With DFT-PBEsol, we obtain for SnSiO4 in Pc (+4.5% biaxial strain in the (001) plane) an elastic strain energy of 5.342 meV atom⁻¹ and a direction-averaged in-plane stress σip (positive for tension) of 1.358 GPa.
With GFN1-xTB (tight binding), we obtain for In2Ga2P3As in No. 160 (+3% (0001) biaxial strain) an elastic strain energy of 16.00 meV atom⁻¹ and a direction-averaged in-plane stress σip (positive for tension) of 3.378 GPa.
With PET-MAD-S 1.6 (machine-learned potential), we obtain for AgAu2 in No. 63 ((001) biaxial strain, ε∥ = +1%, ε⊥ = 0) an elastic strain energy of 2.583 meV atom⁻¹ and a direction-averaged in-plane stress σip (positive for tension) of 2.284 GPa.
With SevenNet-0 (machine-learned potential), we obtain for ZrCo6Ge3Si3 in No. 187 ((0001) biaxial strain, ε∥ = +2.4%, ε⊥ = 0) an elastic strain energy of 17.01 meV atom⁻¹ and a direction-averaged in-plane stress σip (positive for tension) of 8.336 GPa.
Calculations on zinc blende AlAs (-1% strain applied along the [111] axis) with r2SCAN+D4 yield an elastic strain energy of 1.014 meV atom⁻¹ and a longitudinal stress in uniaxial tension (+) or compression (−) of -1.409 GPa.
Calculations on In7P6As in No. 160 ((0001) biaxial strain, ε∥ = +1.6%, ε⊥ = 0) with GFN1-xTB (tight binding) yield an elastic strain energy of 6.182 meV atom⁻¹ and a direction-averaged in-plane stress σip (positive for tension) of 2.236 GPa.
With PBEsol+D3, we obtain for a sheet of NaBiCl4 (+2% biaxial strain in its plane) an elastic strain energy of 1.224 meV atom⁻¹ and an avg. in-plane σ2D (tension > 0) of 0.351 N/m.
With CHGNet 0.3.0 (machine-learned potential), we obtain for sellaite (MgF2) (+0.8% (001) biaxial strain) an elastic strain energy of 0.610 meV atom⁻¹ and a direction-averaged in-plane stress σip (positive for tension) of 1.118 GPa.
Calculations on CdHg3STe3 in No. 25 (+1.5% strain applied along the [100] axis) with PET-OMAD-S (machine-learned potential) yield an elastic strain energy of 0.786 meV atom⁻¹ and a longitudinal stress in uniaxial tension (+) or compression (−) of 0.528 GPa.
With DFT-PBEsol, we obtain for cubic BaSnO3 in No. 221 (+1.5% strain applied along the [110] axis) an elastic strain energy of 2.254 meV atom⁻¹ and a longitudinal stress in uniaxial tension (+) or compression (−) of 3.526 GPa.
Calculations on CaHBO3 in No. 14 (-1% (001) biaxial strain) with MACE-MPA-0 (machine-learned potential) yield an elastic strain energy of 0.818 meV atom⁻¹ and a direction-averaged in-plane stress σip (positive for tension) of -1.216 GPa.
With MACE-MPA-0 (machine-learned potential), we obtain for Hf2ZrTi3N6 in No. 8 (+2% (001) biaxial strain) an elastic strain energy of 11.98 meV atom⁻¹ and a direction-averaged in-plane stress σip (positive for tension) of 8.721 GPa.
Calculations on Pt2GeSi in No. 11 ((010) biaxial strain, ε∥ = +3%, ε⊥ = 0) with SevenNet-0 (machine-learned potential) yield an elastic strain energy of 25.40 meV atom⁻¹ and a direction-averaged in-plane stress σip (positive for tension) of 7.899 GPa.
With SevenNet-l3i5 (machine-learned potential), we obtain for ScInAlN3 in No. 44 (-1.5% strain applied along the [001] axis) an elastic strain energy of 2.269 meV atom⁻¹ and a longitudinal stress in uniaxial tension (+) or compression (−) of -4.422 GPa.
Calculations on ZnCdSi2O6 in No. 8 (+0.75% (010) biaxial strain) with DFT-PBEsol yield an elastic strain energy of 1.174 meV atom⁻¹ and a direction-averaged in-plane stress σip (positive for tension) of 2.913 GPa.
Calculations on Pb2TiSnO6 in No. 25 (+1.5% (100) biaxial strain) with MACE-MPA-0 (machine-learned potential) yield an elastic strain energy of 3.023 meV atom⁻¹ and a direction-averaged in-plane stress σip (positive for tension) of 2.242 GPa.